Computed values

Formula  Space group  Case  Theory  Maximum single-axis long-lived local moment of the paramagnetic phase from DMFT [μB]  Maximum root-mean-square z component of the instantaneous local moment in DMFT [μB]
Cd3MnO4  I4/mmm, #139  double counting: following, kelvin: 600  r2SCAN+DMFT at 600 K, paramagnetic  4.90  4.87